Simulation summary

orthorhombic LiAlSe2 (Aem2) was studied in DSH, where its threshold energy for strong absorption (10 per micrometer) equals 4.988 eV, its R at 589 nm equals 13.74 %, its real refractive index (589 nm) equals 2.178, its imaginary part of the refractive index at 589 nm equals 0.000, its real refractive index (193 nm) equals 3.079 and its imaginary part of the refractive index at 193 nm equals 1.172. Within r2SCAN, orthorhombic ordered Cd0.5Zn0.5S (Amm2) is found to have a threshold energy for strong absorption (10 per micrometer) of 2.897 eV, a R at 589 nm of 24.47 %, a real refractive index (589 nm) of 2.957, an imaginary part of the refractive index at 589 nm of 0.047 and a real refractive index (193 nm) of 2.148.